{"compound": "Hf2SnV2Se10", "space_group": "P-3m1", "method": "r2SCAN+rVV10", "lattice constant a [Å]": 3.671, "lattice constant c [Å]": 30.30, "density [g/cm³]": 6.421, "mean distance to the nearest neighbour [Å]": 2.614}
{"compound": "Ca3 O1 Zn1", "space_group": "No. 221", "system": "+1% biaxial strain in the (110) plane", "method": "HSE06", "density of states within about 0.2 eV of the Fermi level [states/eV per atom]": 0.440, "energy relative to the unstrained cell [meV/atom]": 1.200, "mean in-plane stress, positive in tension [GPa]": 0.930}
{"compound": "In4 N1 P1 Sb2", "space_group": "No. 160", "method": "PET-MAD-S 1.6 (machine-learned potential)", "formation energy [eV/atom]": 0.01}
{"compound": "SrY2Se4", "space_group": "P2/m", "method": "WC", "formation energy [eV/atom]": -2.05}
{"compound": "S1 Se6 Te1 Ti4", "space_group": "No. 1", "method": "r2SCAN+D3(BJ)", "formation energy [eV/atom]": -1.28}
{"compound": "Cs2 F6 K1 Ni1", "space_group": "No. 225", "method": "PBEsol", "volume [Å³/atom]": 17.4}
{"compound": "Pb2Cd3SeTe4", "space_group": "Immm", "method": "r2SCAN", "volume [Å³/atom]": 29.8}
{"compound": "Ag1 O7 S2 Ta1", "space_group": "No. 63", "method": "DD-r2SCANH", "computed band gap [eV]": 4.48}
{"compound": "C14H14N4O4", "space_group": "No. 2", "method": "TASK", "remark": "doubtful", "mean electron effective mass [m_e]": 3.84}
{"compound": "NbIr8", "space_group": "I4/mmm", "method": "LDA", "density of states within about 0.2 eV of the Fermi level [states/eV per atom]": 0.879}
{"compound": "Ga7AlTe2Se6", "space_group": "P3m1", "system": "+1% uniaxial strain along [1-100]", "method": "GLLB-SC", "mean electron effective mass [m_e]": 0.45}
{"compound": "Rb3SiH7", "space_group": "P4/mbm", "method": "r2SCAN", "density [g/cm³]": 2.779, "mean distance to the nearest neighbour [Å]": 2.064, "lattice constant a [Å]": 7.771, "lattice constant c [Å]": 5.771, "mean distance from the Rb site to its first shell of neighbours [Å]": 2.901}
{"compound": "B1 Sb1 Se1", "space_group": "No. 166", "system": "+3% biaxial strain in the (0001) plane", "method": "rVV10", "computed band gap [eV]": 0.00}
{"compound": "Ni6 Pd2 Sb1 Sn3", "space_group": "No. 25", "system": "-0.5% uniaxial strain along [001]", "method": "rMS-RPBEl", "density of states within about 0.4 eV of the Fermi level [states/eV per atom]": 0.649}
{"compound": "Ag2UO4", "space_group": "Cmmm", "method": "HSE06", "computed smallest direct gap [eV]": 2.518}
{"compound": "C2H6S6", "space_group": "No. 14", "method": "r2SCAN+D3(BJ)-ATM", "formation energy [eV/atom]": -0.01}